According to GGA-PBEsol, covellite CuS has a D(E) averaged from about 0.4 eV below to about 0.4 eV above E_F of 0.303 states/eV per atom. According to GGA-PBEsol, a substitutional Ag impurity at the Pd site in HfPdAl [F-43m] (Ag doping level: 12.5%) (remark: doubtful) has a D(E) averaged from about 0.4 eV below to about 0.4 eV above E_F of 1.035 states/eV per atom. At the GGA-PBE level, BaSr5GaBiO2 [P4/mmm] shows a D(E) averaged from about 0.4 eV below to about 0.4 eV above E_F of 0.263 states/eV per atom. According to GGA-PBEsol, CoNi4Si10 [Immm] has a D(E) averaged from about 0.4 eV below to about 0.4 eV above E_F of 0.218 states/eV per atom. According to r2SCAN meta-GGA, a neutral C vacancy (next to 2 Nb and 3 Ta) in TaNbC2 [P-6m2] (32-atom cell) has a D(E) averaged from about 0.4 eV below to about 0.4 eV above E_F of 0.380 states/eV per atom. At the r2SCAN meta-GGA level, SiTiN2 [R-3m] shows a D(E) averaged from about 0.4 eV below to about 0.4 eV above E_F of 0.199 states/eV per atom. According to r2SCAN meta-GGA, Sn substituting for Bi in Laves phase CsBi2 [Fd-3m] (1 in 16) (remark: doubtful) has a D(E) averaged from about 0.4 eV below to about 0.4 eV above E_F of 0.348 states/eV per atom. According to DFT-LDA, a substitutional Cl impurity at the N site (next to 6 Mo) in WMo3N4 [P-6m2] (1 of 16 replaced) has a D(E) averaged from about 0.4 eV below to about 0.4 eV above E_F of 0.442 states/eV per atom.